DFT results

Rh(100) with adsorbed CH$_2$CHCH / rev-vdW-DF2 / shortest interfacial C–Rh bond, adsorbate C to surface Rh 2.01 Å / shortest interfacial H–Rh bond, adsorbate H to surface Rh 1.90 Å / d$_{max}$(C-H) within the adsorbate 1.15 Å / r$_{max}$(C–C), adsorbate-internal bonds 1.45 Å